Computed values

Crystal; Symmetry; System; Theory; Mean lattice thermal conductivity at 300 K by the Boltzmann equation in a learned potential [W/(m K)]; Lattice thermal conductivity in its best direction at 300 K by the Boltzmann equation in a learned potential [W/(m K)]; Lattice thermal conductivity in its worst direction at 300 K by the Boltzmann equation in a learned potential [W/(m K)]; Ratio of the best direction's lattice thermal conductivity to the worst's at 300 K by the Boltzmann equation in a learned potential; Mean lattice thermal conductivity with one isotope of each element at 300 K by the Boltzmann equation in a learned potential [W/(m K)]; Mean width of the phonons, as a share of their frequency, at 300 K by the Boltzmann equation in a learned potential [%]
Th2BaN2F4; No. 139; temperature: 300; Boltzmann equation in PET-MAD, on a structure that the potential relaxed and DFT didn't; 3.94; 5.16; 1.50; 3.44; 3.94; 3.9
Ba2CdAs2; Cmc21; temperature: 300; Boltzmann equation in PET-MAD, on a structure that the potential relaxed and DFT didn't; 1.17; 1.62; 0.81; 2.01; 1.17; 2.7